Computed values

r2SCAN+rVV10 predicts that a single Au adatom on W(110) under 3% of biaxial compression has a nearest-neighbor W distance at the saddle point of the minimum-barrier hop of 2.62 Å, a h$_{TS}$ of the easiest hop (zero at the clean surface's outermost atom) of 2.27 Å, a Bader charge at the saddle point of the lowest-barrier hop of -0.46 e and a magnitude of the adatom's Hirshfeld spin moment at the transition state of the lowest-barrier hop of 0.00 Bohr magnetons.
r2SCAN+rVV10 gives one W adatom on pseudomorphic 2 ML W/Ta(110) (remark: the added element's arrangement is assumed) a shortest interatomic distance to W at the equilibrium adsorption site (lowest in energy) of 2.46 Å, a Δz from the clean surface's topmost atom, at the most stable binding site of 1.73 Å, a Bader charge at the preferred adsorption site of -0.27 e and an absolute value of the Hirshfeld-projected spin moment on the adatom, most stable site of 0.00 Bohr magnetons.